First-principles data

r²SCAN predicts that BaIrMnO6 in P312, No. 149 has a crystal density of 6.15 g/cm³, an energy relative to competing phases of -14 meV/atom and a cohesive energy of 5.06 eV atom⁻¹.
r²SCAN predicts that Mn3N10Si5Zn2 in Cm, No. 8 has a crystal density of 4.54 g/cm³, an energy relative to competing phases of 60 meV/atom and a cohesive energy of 5.14 eV atom⁻¹.